1. Mg₃CuAl₃Ge₂ (space group P-62m, #189), (10-10) slab, slab thickness = 11.6 Å: r2SCAN+D3(BJ) density of states within about 0.2 eV of the Fermi level 0.245 states/eV per atom
2. SrCuGa₂Al (space group I-4m2, #119), (1 0 0) slab, slab thickness = 6.3 Å: r2SCAN meta-GGA (remark: doubtful) density of states within about 0.2 eV of the Fermi level 0.447 states/eV per atom
3. Pu₂Ni₂Sn (space group P4/mbm, #127): r2SCAN meta-GGA (remark: not the ground state) density of states within about 0.2 eV of the Fermi level 1.088 states/eV per atom, spin polarisation near the Fermi level 61.72 %, largest spin moment on one atom 4.731 μB
4. MgCu5, (110) film, about 10 Å thick ({311} on the underlying cubic axes), with Au for the outermost Cu: r2SCAN meta-GGA density of states within about 0.2 eV of the Fermi level 0.261 states/eV per atom
5. TaCu2Al (space group P4/mmm): DFT (PBEsol) density of states within about 0.2 eV of the Fermi level 0.480 states/eV per atom, mean Fermi velocity 5.993 10⁵ m/s
6. Nb₆VPd (space group I4/mmm, #139), (1 0 0) slab, slab thickness = 6.9 Å: HSE06 hybrid DFT density of states within about 0.2 eV of the Fermi level 0.868 states/eV per atom
7. PdAuSb2 (space group P-3m1): MS-B86bl density of states within about 0.2 eV of the Fermi level 0.412 states/eV per atom, mean Fermi velocity 7.637 10⁵ m/s
8. Pd₅Sn, (110) film, ~9 Å slab cut parallel to {111} of the cubic parent structure, with Pt occupying the outermost Pd sites: HSEsol density of states within about 0.2 eV of the Fermi level 0.485 states/eV per atom
9. BaPdInSn₂, (100) film, thickness t ≈ 10 Å (ordered-cell indices), Cd substitution at the outermost In sites: optPBE-vdW (remark: doubtful) density of states within about 0.2 eV of the Fermi level 0.457 states/eV per atom
10. CaPtSn (space group P-62m), (10-10) surface, 6.4 Å film: r2SCAN meta-GGA density of states within about 0.2 eV of the Fermi level 0.430 states/eV per atom
11. Y3ZnGa3Ge2 (space group P-62m), (10-10) surface, 18.3 Å film: HISS density of states within about 0.2 eV of the Fermi level 0.263 states/eV per atom
12. SrAgIn (space group P-62m, #189), (10-10) slab, slab thickness = 13.5 Å: vdW-DF-cx density of states within about 0.2 eV of the Fermi level 0.580 states/eV per atom